Q: What does RPBE//rev-vdW-DF2 give for the reaction IrCp(CO)* → Ir(Cp)* + CO* on Ir(111) (remark: this method puts whole depositions too far uphill)?
A: The reaction energy (each species adsorbed separately) is -0.55 eV.

Task: estimate the r2SCAN+rVV10 result for a slab model of the orthorhombic Pca21 HfO2 (110) surface (free-standing, 8 cation layers) (polar c axis, 3 O replaced with F (2 F per O) on each face of a 36 Å² surface cell) (remark: not checked against measurements; it may have no barrier to the lower form; only metastable).
Answer: polar displacement in the film's middle as a share of the bulk's (along the bulk's direction) 90 %, polar displacement of the cations relative to the anions in the film's middle (in-plane magnitude) 0.257 Å and polar displacement of the cations relative to the anions in the film's middle (out-of-plane magnitude) 0.000 Å

Q: What does GGA-PBEsol give for Li migration by the interstitial mechanism in zinc-blende SiGe (F-43m) (an ordered alloy, path: the lowest for long-range travel, charge +1) (remark: a rival form or path lies close; not checked against measurements)?
A: The migration volume (positive if pressure raises the barrier) is 2.9 Å³, the slope of the migration barrier with tensile biaxial strain in the (001) plane is -18 meV/%, the slope of the migration barrier with tensile strain under uniaxial stress along [110] (minimum over orientations) is -19 meV/% and the slope of the migration barrier with tensile strain under uniaxial stress along [110] (maximum over orientations) is 2 meV/%.

Task: estimate the LC-ωPBE-D3(BJ)/SMD//B3LYP-D4 result for the aqueous-phase Ge–Ge cleavage reaction of Ge(OH)3-GeH3 (a cluster model for Ge) with F⁻ (explicit solvation by 3 further H2O, 1 mol dm⁻³ etchant, by an associative mechanism) (remark: this method missed its lab check; the change with temperature is unreliable; ωB97M-V's barriers for Ge and SiGe are far above those from measured etch rates).
Answer: log10 of the Eyring rate per bond in s⁻¹ (80 °C, 1 mol/L of etchant) -10.6

Task: estimate the r2SCAN with a full core hole result for an O atom (neighbours Zn at 1.89 Å (which has 4 O), Zn at 1.95 Å (5 O), In at 2.02 Å (5 O); 3.09 Å from the defect) at an O vacancy (charge +2; the missing O was bonded to 1 In, 1 Ga and 2 Zn; nearest metals In at 2.4 Å, Zn at 2.4 Å, Ga at 2.6 Å, Zn at 3.0 Å and Zn at 3.2 Å) in a-InGaZnO4 (cooling rate 270 K/ps) (broadening = 1 eV, energy calibrated to expt. ZnO peak) (remark: such values missed their lab check; a learned potential made the glass).
Answer: onset of the O K-edge absorption (where the cross-section reaches 0.25 Mb) 531.05 eV, centroid of the O K-edge absorption (over 528 to 548 eV) 538.46 eV, peak energy of the O K-edge absorption (1st of 3 peaks) 533.8 eV, peak energy of the O K-edge absorption (2nd of 3 peaks) 536.6 eV and peak energy of the O K-edge absorption (3rd of 3 peaks) 541.6 eV

Task: estimate the HSE06 hybrid DFT result for an Ir_{Si} center in α-quartz SiO2 (#154) (total spin moment of 1 μB in the -2 charge state and 2 μB in the -3 charge state, with a metastable structure in the -2 charge state) (remark: the spin is unsure; a lower electronic state was found; an unsure charge correction; such barriers missed their lab check, and real ones can be far lower).
Answer: classical capture barrier from the configuration-coordinate curves (electron capture at charge -2) 0.03 eV and Marcus capture barrier (electron capture at charge -2) 0.02 eV

Task: estimate the harmonic transition-state theory on rev-vdW-DF2 result for Ti(CH3)2* + H* → Ti(CH3)* + CH4* on Al-terminated Al3Ti(110) (remark: this method missed its lab check on barriers; the saddle is only one stage's, and another may be higher; a lower minimum lies just before the saddle; DFT didn't follow the whole path).
Answer: log10 of the forward rate constant in s⁻¹ (200 °C, per site at unit coverages) 5.5, log10 of the forward rate constant in s⁻¹ (300 °C, per site at unit coverages) 6.9 and log10 of the forward rate constant in s⁻¹ (400 °C, per site at unit coverages) 8.0

Q: What does HSE06 hybrid DFT give for La-substituted polar orthorhombic Hf0.75Zr0.25O2 with La on 12.5% of cation sites and 3.12% of the O sites vacant to compensate it (stress-free, one Hf21Zr7La4O62 SQS, monodomain, 1 = long axis, 3 = polarization direction with fluorite as the nonpolar reference) (remark: not checked against measurements; the polar phase is strongly distorted; uncertain, as one strain is very soft)?
A: The piezoelectric constant d31 is -3.9 pm/V, the piezoelectric constant d32 is -2.8 pm/V, the piezoelectric constant d15 is -1.3 pm/V and the piezoelectric constant d24 is 6.2 pm/V.